r2SCAN, of the electrons alone, at long wavelengths gives vanadium dioxyfluoride (space group #1) a refractive index (RI) of 2.141 and a birefringence Δn of 0.409.
r2SCAN, of the electrons alone, at long wavelengths predicts that GeSi2O6 (space group #144) has a refractive index (RI) of 1.597 and a birefringence Δn of 0.013.
r2SCAN, of the electrons alone, at long wavelengths gives Ga4SiP2S (space group I-4) a refractive index (RI) of 3.121 and a birefringence Δn of 0.008.
r2SCAN, of the electrons alone, at long wavelengths predicts that indium(I) chloride (space group #63) has a refractive index (RI) of 2.423 and a birefringence Δn of 0.270.
r2SCAN, of the electrons alone, at long wavelengths gives cesium stannate (space group #63) a refractive index (RI) of 1.826 and a birefringence Δn of 0.063.
r2SCAN, of the electrons alone, at long wavelengths gives YAgS2 (space group #109) a refractive index (RI) of 2.616 and a birefringence Δn of 0.127.
r2SCAN, of the electrons alone, at long wavelengths predicts that LiCuS (space group P4/nmm) has a refractive index (RI) of 2.565 and a birefringence Δn of 0.110.
r2SCAN, of the electrons alone, at long wavelengths predicts that Rb2LiAlF6 (space group #139) has a refractive index (RI) of 1.451 and a birefringence Δn of 0.001.
r2SCAN, of the electrons alone, at long wavelengths predicts that PbPtO2 (space group #74) has a refractive index (RI) of 3.099 and a birefringence Δn of 0.203.
r2SCAN, of the electrons alone, at long wavelengths predicts that alpha-zinc molybdate has a refractive index (RI) of 1.883 and a birefringence Δn of 0.063.
r2SCAN, of the electrons alone, at long wavelengths predicts that ZrV2O6I2 (space group P-3m1) has a refractive index (RI) of 1.804 and a birefringence Δn of 0.203.
Experiment gives PbNb2O6 (phase not stated) a refractive index of 2.43 (at 671 nm, middle principal value). r2SCAN, of the electrons alone, at long wavelengths gives lead metaniobate (space group #15) a refractive index (RI) of 2.390 and a birefringence Δn of 0.235.
r2SCAN, of the electrons alone, at long wavelengths predicts that NaZnP (space group #187) has a refractive index (RI) of 2.753 and a birefringence Δn of 0.935.
r2SCAN, of the electrons alone, at long wavelengths predicts that rhodium oxyhydroxide (space group #31) has a refractive index (RI) of 2.995 and a birefringence Δn of 0.214.
r2SCAN, of the electrons alone, at long wavelengths gives NaSbTe2 (space group #15) a refractive index (RI) of 3.521 and a birefringence Δn of 0.803.
r2SCAN, of the electrons alone, at long wavelengths predicts that BaCaGe (space group #62) has a refractive index (RI) of 3.780 and a birefringence Δn of 0.148.
r2SCAN, of the electrons alone, at long wavelengths gives FeCo2P6 (space group #58) a refractive index (RI) of 4.603 and a birefringence Δn of 0.289.
r2SCAN, of the electrons alone, at long wavelengths gives Rb2U2O7 (space group P21/c) a refractive index (RI) of 1.941 and a birefringence Δn of 0.275.
r2SCAN, of the electrons alone, at long wavelengths gives CsKCd3O4 (space group Cm) a refractive index (RI) of 2.109 and a birefringence Δn of 0.150.
r2SCAN, of the electrons alone gives NaAu3Se2 (space group P-3m1) a refractive index (RI) of 2.775.
r2SCAN, of the electrons alone, at long wavelengths predicts that AlVBPO8 (space group P2) has a refractive index (RI) of 1.642 and a birefringence Δn of 0.065.
r2SCAN, of the electrons alone, at long wavelengths predicts that Ba2LuNbO6 (space group #225) has a refractive index (RI) of 2.132 and a birefringence Δn of 0.000.
r2SCAN, of the electrons alone gives AgTaWO6 (space group #44) a refractive index (RI) of 2.221 and a birefringence Δn of 0.077.
r2SCAN, of the electrons alone gives Li2SrHfF8 (space group I-4) a refractive index (RI) of 1.489 and a birefringence Δn of 0.024.